DFT results

Formula; Symmetry; System; Theory; Result
ScGa₂N₃; P3m1, no. 156; -; DFT-r2SCAN; E_form -1.13 eV per atom
Ca₃MgFe₄Sn₁₂; P4₂/mmc, no. 131; (110) face; DFT-r2SCAN; work function φ 3.91 eV
ScSb₃S₆; P2₁/m, no. 11; -; r²SCAN+rVV10; total magnetic moment per atom 0.00 μB per atom
CaSn(CO₃)₂; R-3, no. 148; -; DFT-r2SCAN; "mass per unit volume 3.52 g/cm3; energy relative to competing phases 112 meV atom⁻¹; cohesive energy of the solid 5.63 eV per atom"
ZrNbFe₂Co₂AlSn; P-4m2, no. 115; (111) face; r²SCAN+rVV10; surface energy per unit area 2.43 J/m²
Ag₅(HF₂)₂F₈; C2/m, no. 12; -; DFT-r2SCAN; "modulus of elasticity in shear 15 GPa; Young's modulus (Y) 40 GPa"
TaSn; Pmma, no. 51; -; DFT-r2SCAN; atomic volume 26.4 Å^3/atom
W₂Co₃Si; P6₃/mmc, no. 194; double counting: fixed, bands: pbesol, kelvin: 600; PBEsol+DMFT at 600 K with a fixed double counting, paramagnetic; "calculated paramagnetic-phase band gap from dynamical mean-field theory 0.0 eV; DMFT mass renormalization 1.24; Sommerfeld coefficient γ per formula unit from DMFT 24.7 mJ/(mol K²); largest persistent on-site moment along one axis in the paramagnetic DMFT solution 0.17 Bohr magnetons; largest single-axis instantaneous local moment from dynamical mean-field theory 1.44 Bohr magnetons"
YMn2Si2; I4/mmm; -; DFT-r2SCAN; "energy lowering from the most stable collinear to a spiral spin structure 0.0 meV per magnetic atom; turn angle per unit length of the magnetic spiral 0 ° per nm; angular deviation δθ from collinearity for the nearest twisted spin pair in the magnetic spiral 0.00 °; fraction of the spin-twist energy cost canceled by competing exchange interactions 25 %"
Sb₂TeS₂O₁₄; C2/m, no. 12; -; r²SCAN+rVV10; total magnetic moment per atom 0.00 μB per atom
In₂NbO₅; Pc, no. 7; -; DFT-r2SCAN; atomic volume 14.1 Å^3/atom
Cr₂Si; Pnma, no. 62; -; DFT-r2SCAN; "largest atom-resolved magnetic moment 2.78 Bohr magnetons; magnetic polarization J 0.01 T; Fermi-level spin polarization magnitude 60 %"